Simulation summary

corundum-type O$_3$Rh$_2$
functional: DFT (r2SCAN)
cohesive energy: 4.77 eV per atom

cubic Laves phase Al$_2$Ce
functional: DFT (r2SCAN)
cohesive energy: 4.24 eV per atom

NTi
functional: DFT (r2SCAN)
cohesive energy: 6.67 eV per atom
experimental value: cohesive energy 6.7 eV per atom (rock-salt)

GdRh2Si2 [I4/mmm]
functional: DFT (r2SCAN)
cohesive energy: 6.01 eV per atom

Al$_2$CuO$_4$ [Fd$\bar{3}$m, No. 227]
functional: r2SCAN+rVV10
cohesive energy: 5.86 eV per atom

FeSi-type CrSi
functional: DFT (r2SCAN)
cohesive energy: 4.25 eV per atom

CsCl-type CsI [Pm$\bar{3}$m, No. 221], r2SCAN+rVV10 optimized structure
functional: AFQMC
cohesive energy: 2.89 eV per atom
experimental value: cohesive energy 2.67 eV per atom (bcc)

stibnite-type Bi$_2$S$_3$
functional: r2SCAN+rVV10
cohesive energy: 3.32 eV per atom
experimental value: cohesive energy 1393.7 kJ/mol (298 K, standard enthalpy of atomisation)